compound, space group, system, functional, remark, result
IrNiSi4, P4/mmm, -, r2SCAN meta-GGA, -, volume 14.1 Å³/atom
lanthanum indium telluride (LaInTe2), #160, "uniaxial [11-20] strain of +2%, laterally clamped", r2SCAN meta-GGA, -, calculated smallest direct gap 1.827 eV
intermetallic TaNb5In2, #139, -, r2SCAN+SOC, -, density of states within about 0.2 eV of the Fermi level 0.565 states/eV per atom
C3Ge2, #12, -, r2SCAN meta-GGA, doubtful: two programs disagree under PBEsol, calculated band gap 0.76 eV